First-principles data

PBEsol ΔSCF on r2SCAN+rVV10 geometries run on hydroxylated monoclinic HfO2(-111), with 2.3 terminal OH and 2.3 bridging OH per nm², C atom (bonded to 3 H and C; one of 6 alike) of intact adsorbed W(NtBu)2(NMe2)2, coverage 0.57 per nm² (remark: not checked against measurements; at best metastable, as a reacted form is lower) finished: core-level C 1s binding-energy shift (relative to C bonded to 3 H and C in gaseous W(NtBu)2(NMe2)2) = 0.08 eV
HSE06 run on sphalerite (ZnS), In-on-Zn substitution (InZn) (remark: a lower state may be missing; a charge may not be stable; the host's gap may be too narrow; this method missed its lab check) finished: trap level E_t − E_v (+/0) = 3.20 eV, trap depth E_c − E_t (+/0) = 0.18 eV, trap level E_t − E_v (0/-) = 3.25 eV, trap depth E_c − E_t (0/-) = 0.13 eV; vs expt.: ZnS (phase not stated): defect level below the conduction band 0.5 eV (for In, donor, Zn site), defect level below the conduction band 0.5 eV (for In, donor, on Zn site)